DFT results

formula; space group; functional; formation energy per atom [eV/atom]
CsRbCr2Br6; Pc; r2SCAN+rVV10; -1.4
KAlC; P4/nmm; r²SCAN; 0.1
Rb2PbMgF6; Fm-3m; HSE06; -2.9
LuOsIrB2; Fdd2; r²SCAN; -0.7
Ta2CCl2; R-3m; r2SCAN+rVV10; -1.1
BaMg4Ge2; P42/mnm; PBE; -0.3
Rb2BaCl4; I4/mmm; r2SCAN+rVV10; -2.4
Cs3OI; Pm-3m; r²SCAN; -1.4
MnCr2O5; P-1; PBE+U; -2.1
YbNi4B; P6/mmm; r²SCAN; -0.4
Rb3CuCoO5; P1; r²SCAN; -1.3
NaFeS2; P41212; r²SCAN; -0.9
RbPb2Cl5; I4/mcm; r2SCAN+rVV10; -1.7
La2O2NF; C2/m; r²SCAN; -3.2
Ra5PdTl2; Fmmm; r²SCAN; -0.3
LiMn2O3; Immm; r²SCAN; -2.1